Calculated properties

Formula	Symmetry	Case	Method	Remark	Specific surface energy [J m-2]
MgHgTe2	Pmn21	(100) surface, 4.6 Å film	DFT (r2SCAN)	-	0.22
Ba2 Pd1 Sr3(100) slab	Immm, no. 71	6.6 Å film	hybrid DFT (HSE06)	doubtful: it includes the strain energy of another functional's geometry	0.43
Ni5 Pt2(001) slab	C2/m, no. 12	11.3 Å film	SevenNet-l3i5 (machine-learned potential)	-	2.40
Mg2 Si1 Sn1 Sr1(100) slab	I4mm, no. 107	9.2 Å film	DFT-PBEsol	-	0.86
Rh2 Ta1(010) slab	Cmcm, no. 63	11.9 Å film	r²SCAN+D3(BJ)-ATM+SOC	-	3.03
Fe3Co2	P4/mmm	(101) surface, 11.0 Å film	SevenNet-l3i5 (machine-learned potential)	-	2.81
Mo1 Ta3(010) slab	P2_1/m, no. 11	4.6 Å film	DFT-PBEsol	-	2.81
Ca1 Cu2 S2(11-20) slab	P-3m1, no. 164	3.8 Å film	DFT (LDA)	doubtful: it includes the strain energy of another functional's geometry	0.69